Formula & System & Theory & Remark & Result \\
\hline
GaAs/InAlP (In fraction 0.625) heterostructure, (001) orientation, at the in-plane lattice constant of GaAs & - & HSE06+SOC & - & conduction band offset Ec(In0.625Al0.375P) − Ec(GaAs) 0.282 eV; valence band offset Ev(GaAs) − Ev(In0.625Al0.375P) 0.599 eV; calculated band gap of GaAs 1.304 eV; calculated band gap of In0.625Al0.375P 2.185 eV \\
interface between TiN and InP(110) & - & r2SCAN meta-GGA & - & energy per unit interface area 1.97 J m-2 \\
Mn in place of Ga or In at the interface of In0.25Ga0.75As on GaAs(001) & 1.56×10¹⁴ per cm² & r2SCAN meta-GGA & - & energy difference ΔE (Ga site in the bulk-like region of In0.25Ga0.75As minus main interfacial site) -0.02 eV \\
TaN(10-10) [P-6m2]/InSe(0001) [P6_3/mmc] interface & - & r2SCAN+rVV10 & - & shortest interatomic distance across the interface 3.26 angstrom; interface dipole 0.03 eV \\
W2C(101) [Pbcn]/AlSb(110) [F-43m] interface & - & r2SCAN+rVV10 & - & shortest interatomic distance across the interface 2.03 angstrom; interface dipole 0.03 eV \\
AgGaSe2(110) [I-42d] on AgAlSe2(110) [I-42d], lattice match 3 & - & HSE06 hybrid DFT & this method missed its lab check & valence band offset Ev(AgGaSe2) − Ev(AgAlSe2) 0.28 eV; conduction band offset Ec(AgGaSe2) − Ec(AgAlSe2) -0.63 eV \\
film of Ti(0001) on ZrO2(110) (polar orthorhombic hafnia type) & - & r2SCAN+rVV10 & - & interfacial spacing d 1.52 angstrom \\
Mo(110) on ScN(001) (rock salt structure) & - & r2SCAN+rVV10 & - & interfacial spacing d 2.23 angstrom \\
NbGa3(101) [I4/mmm]/CaBr2(010) [Pnnm] & - & r2SCAN+rVV10 with HSE06 band edges & this method failed a lab check: a barrier's change between two metals on one substrate & electron injection barrier 2.62 eV; hole injection barrier 3.26 eV \\
ScAlN2(100) [Pmc2_1]/Au(111) [Fm-3m] interface & - & r2SCAN+rVV10 & this method missed its lab check & film material's bulk static relative permittivity normal to the interface 10.5; bulk electronic dielectric constant of the film material normal to the interface 5.41 \\
AgTaF6(110) [P4_2/mcm]/K2PdCl6(110) [Fm-3m] interface & - & r2SCAN+rVV10 & - & interface separation energy 0.33 J m-2; shortest interatomic distance across the interface 2.63 angstrom; interface dipole 0.47 eV \\
film of Fe(110) on B-type pentoxide-structured Ta2O5(110) & - & r2SCAN+rVV10 with HSE06 band edges & - & electron injection barrier 1.29 eV \\